DFT results

ordered Hf0.5Zr0.5O2 (Cmmm), Cu_Zr defect by DD-RSH-CAM (remark: the carriers may be the host's own; a charge may not be stable; a further charge may be stable; this method missed its lab check) -> highest stable charge 3 e
solid Li2(hmds)2(C4H10O)2 (C4H10O has SMILES CCOCC), crystalline molecular solid, P-4n2 symmetry, primitive-cell Z = 2 by r2SCAN-D4//rev-vdW-DF2 (remark: the same calculation in rev-vdW-DF2 missed its lab check on differences between like compounds; melting and decomposition are ignored; this method overstates metal-organics' vapor pressures, on average over tenfold; a very soft mode may overstate the entropy and pressure) -> log10 of the vapor pressure in Pa (25 °C) -4.2, log10 of the vapor pressure in Pa (125 °C) 1.5, log10 of the vapor pressure in Pa (175 °C) 3.4, log10 of the vapor pressure in Pa (225 °C) 4.9, sublimation temperature at a vapor pressure of 1 Torr 413 K
Bi3SbTe6 (R-3m), I_Te defect, ordered compound, not a random alloy, Wyckoff site 3a, 6 × Bi at d_avg = 3.26 Å by DD-RSH-CAM + a hydrogenic model with r2SCAN's band mass (remark: spin-orbit coupling matters here, and is left out; this method missed its lab check) -> transition level above valence band (+1/0) 0.56 eV, transition level below conduction band (+1/0) 0.00 eV
Al(CH3) adsorbed on the Al/Cu-terminated (101) surface of θ-CuAl2 by optB88-vdW//rev-vdW-DF2 (remark: the same calculation in rev-vdW-DF2 missed its lab check) -> formation energy (against Al(s), CH4(g) and H2(g)) 0.17 eV
amorphous ternary oxide containing indium and gallium in a mole ratio of 1 to 1, Ga atom (bonded to 5 O; to 4 O without the defect; 3.93 Å from the defect) at an O vacancy holding one H (charge -1; as H on metal; the missing O was bonded to 1 In and 2 Ga; nearest metals Ga at 2.0 Å, Ga at 2.2 Å, In at 2.3 Å, In at 2.8 Å and In at 3.5 Å) by LAK on r2SCAN geometries (remark: such values missed their lab check; a learned potential made the glass; metals trap two of the electrons, and in HSE06 such forms are almost never as stable as charge +1; includes a lasting rearrangement of the glass) -> quadrupole coupling C_Q of ⁷¹Ga -21.5 MHz
Hf0.5Zr0.5O2, o-phase, Pbca, antipolar, in-plane lattice fixed to the polar phase's (011) plane at -3% biaxial strain, most stable orientation of this phase, one Hf16Zr16O64 special quasirandom structure by r2SCAN+rVV10 -> effective coordination number of Hf 6.8, mean bond length of Hf 2.114 Å, effective coordination number of Zr 6.8, mean bond length of Zr 2.127 Å, effective coordination number of O 3.4, mean bond length of O 2.119 Å
alpha-Al2O3 (R-3c), nearest-neighbor C_O–C_O pair, charge -1, spin 1/2, about C1 symmetry, nucleus: Al with 5 O at 1.85 to 2.05 Å and 1 C at 1.94 Å, 1.94 Å from the atom with the most spin by r2SCAN on HSE06 geometries (remark: the isotropic part lacks core polarization) -> isotropic ²⁷Al hyperfine coupling a -24.5 MHz, axial ²⁷Al hyperfine coupling b (A∥ = a + 2b) 1.87 MHz
amorphous ternary oxide containing indium and gallium in a mole ratio of 1 to 2, Ga atom (bonded to 4 O at 1.82 to 1.96 Å), pristine structure from quench run 6 by LAK on r2SCAN geometries (remark: such values missed their lab check; a learned potential made the glass; the sign means little, as η is near 1) -> quadrupole coupling C_Q of ⁷¹Ga 32.1 MHz